DFT results

1. monoclinic ZrO2 in P21/c, N on O's site, charge 0, spin 1/2, on the O site with 3 Zr at a mean 2.09 Å, about C1 symmetry, nucleus: O with 4 Zr at 2.16 to 2.27 Å, 2.99 Å from the atom with the most spin, mean of 2 alike: DD-PBE0 on HSE06 geometries (remark: this charge is never the stable one) isotropic ¹⁷O hyperfine coupling a -4.26 MHz, axial ¹⁷O hyperfine coupling b (A∥ = a + 2b) -2.30 MHz, quadrupole coupling eQVzz/h of ¹⁷O -0.75 MHz, net spin on the atom (in its Voronoi cell) 0.014 electrons
2. reaction RhCp(CO)* → Rh(Cp)* + CO* on Rh(211): RPBE//rev-vdW-DF2 activation barrier from the adsorbed reactant 0.34 eV
3. gas-phase dissociative ionization e⁻ + ZnMe(NSi2H6) → ZnMe⁺ + NSi2H6 + 2 e⁻: PBE0-D3(BJ)//ωB97X-D3(BJ) (remark: not checked against measurements) thermochemical threshold energy at 0 K 11.24 eV
4. amorphous In-Ga-Zn oxide (In:Ga:Zn = 3:1:2), Zn atom (bonded to 4 O; 3.63 Å from the defect) at an O vacancy holding two H (charge +2; as one H on metal and a hydroxyl; the missing O was bonded to 2 In and 1 Ga; nearest metals In at 2.1 Å, In at 2.4 Å, Ga at 2.4 Å, Ga at 3.2 Å and Zn at 3.5 Å): r2SCAN meta-GGA (remark: such values missed their lab check; a learned potential made the glass) quadrupole coupling C_Q of ⁶⁷Zn 24.5 MHz, field-gradient asymmetry η 0.38
5. gas-phase ion-pair formation e⁻ + GaEtCl2 → GaEtCl⁺ + Cl⁻ + e⁻: ωB97M-V//ωB97X-D3(BJ) (remark: not checked against measurements) thermochemical threshold energy at 0 K 7.62 eV
6. non-crystalline SiO$_{2}$ with 4.1 surface OH per nm², reaction (O)2Hf(NEtMe)2* + H2O → (O)2Hf(NEtMe)(OH)* + HNEtMe (co-reactant's ligand exchange; following O-H* + Hf(NEtMe)4 → O-Hf(NEtMe)3* + HNEtMe and then O-H* + O-Hf(NEtMe)3* → (O)2Hf(NEtMe)2* + HNEtMe; the grafted Hf is bonded to two O of the surface), periodic surface cell, 1.45 nm²: r2SCAN+rVV10 (remark: not checked against measurements; one patch of a glass that a learned potential made; the reference surface relaxed to a lower form) adsorption energy before reaction (negative if bound) -0.91 eV, reaction energy (from the separated reactants to the separated products) -0.30 eV, reaction energy (from the separated reactants to the separated products, at the best site found) -0.41 eV, reaction energy (from the separated reactants to the adsorbed products, before desorption) -1.46 eV, desorption energy of the gaseous product 1.17 eV
7. the reaction CH2OH* → CH2* + OH* on Al-terminated Al3Ti(110): harmonic transition-state theory on r2SCAN+rVV10//rev-vdW-DF2 (remark: the same calculation in rev-vdW-DF2 missed its lab check on barriers) log10 of the forward rate constant in s⁻¹ (200 °C) 7.0, log10 of the forward rate constant in s⁻¹ (300 °C) 8.0, log10 of the forward rate constant in s⁻¹ (400 °C) 8.8, log10 of the backward rate constant in s⁻¹ (300 °C, per site at unit coverages) -6.2
8. a-InGaZnO (In:Ga:Zn = 5:1:6), O atom (bonded to 2 In and 1 Zn; 2.91 Å from the defect) at interstitial H (charge -1; as a hydroxyl; nearest metals Zn at 2.3 Å, Zn at 2.4 Å, In at 2.7 Å, In at 2.7 Å and In at 3.1 Å): LAK on r2SCAN geometries (remark: such values missed their lab check; a learned potential made the glass; metals trap two of the electrons, and in HSE06 such forms are almost never as stable as charge +1; includes a lasting rearrangement of the glass) quadrupole coupling C_Q of ¹⁷O -4.79 MHz
9. chlorinated ($\bar{1}$11) facet of m-HfO$_{2}$ carrying 9.2 Cl per square nanometre, reaction Hf* + 4 Cl* + 3 CH4(g) → Hf vacancy + HfCl(CH3)3(g) + 3 HCl(g) at a top Hf atom (originally bonded to 4 O and 3 Cl), 1.31 nm^2 surface supercell: HSE06-D3(BJ)//r2SCAN+rVV10 (remark: r2SCAN+rVV10 missed its lab check on which materials etch; includes the strain of a crowded layer; may include a rearrangement of the surface) overall reaction energy per atom removed 8.35 eV
10. one N atom replacing one O atom in a-InGaZnO$_{4}$ at a reduced density of 5.24 g/cm³, O site, d(O–Zn) = 2.02, 2.04 Å and d(O–In) = 2.22, 2.23 Å in the pristine structure: DD-PBE0 (remark: a learned potential made the glass; not checked against measurements, and a related check on crystals missed; a single hole may be bound too weakly; one site in one model) transition level below conduction band (0/-1) 1.78 eV, transition level above valence band (0/-1) 2.12 eV
11. the gas-phase dissociative electron attachment e⁻ + BMe2(SMe) → BMe2⁻ + SMe: B2GP-PLYP-D3(BJ)//ωB97X-D3(BJ) (remark: not checked against measurements) thermochemical threshold energy at 0 K 4.53 eV
12. HfSi2 in Cmcm, off-center Cl on Hf's site: r2SCAN meta-GGA (remark: not checked against measurements) formation energy relative to that of Cl's most stable site (extreme Hf-rich limit, where a native defect costs no energy) 3.19 eV, formation energy relative to that of Cl's most stable site (extreme Si-rich limit, where a native defect costs no energy) 0.43 eV, formation energy relative to that of Cl's most stable site (chemical potentials midway between their two extremes) 1.81 eV